Simulation summary

| compound | system | theory | result |
|---|---|---|---|
| the gas-phase protolysis CuCl + CH3OH → Cu(CH3O) + HCl | - | ωB97X-D3(BJ) | Cu-O distance (new bond in the first product) 1.79 Å; Cu-O Mayer bond order (new bond in the first product) 0.86; Hirshfeld charge on the Cu in the first product 0.42 e; H-Cl distance (new bond in the second product) 1.28 Å; H-Cl Mayer bond order (new bond in the second product) 0.99 |
| product complex of the gas-phase silylation Cu(P(CH3)3)(acac) + SiH4 → Cu(P(CH3)3)(SiH3) + Hacac | singlet; Hacac: acetylacetone (enol), acac: acetylacetonate | ωB97X-D3(BJ) | Cu-O distance (bond that the reaction breaks) 2.98 Å; Cu-O Mayer bond order (bond that the reaction breaks) 0.00; H-Si distance (bond that the reaction breaks) 4.29 Å; H-Si Mayer bond order (bond that the reaction breaks) 0.00; Cu-Si distance (bond that the reaction forms) 2.30 Å; Cu-Si Mayer bond order (bond that the reaction forms) 0.94 |
| transition state of the gas-phase silylation Cu(P(CH3)3)(acac) + SiH4 → Cu(P(CH3)3)(SiH3) + Hacac | singlet path; Hacac: acetylacetone (enol), acac: acetylacetonate | ωB97X-D3(BJ) | Cu-O distance (breaking bond) 1.98 Å; Cu-O Mayer bond order (breaking bond) 0.46; H-Si distance (breaking bond) 1.89 Å; H-Si Mayer bond order (breaking bond) 0.33; Cu-Si distance (forming bond) 2.35 Å; Cu-Si Mayer bond order (forming bond) 0.66 |
| gaseous Cu(acac)(N2) | name: (acetylacetonato)(dinitrogen)copper | ωB97X-D3(BJ) | Cu-O distance (center to ligand) 1.952 Å; Cu-N distance (center to ligand) 1.867 Å; N-Cu-O angle 131 degrees; O-Cu-O angle 98 degrees |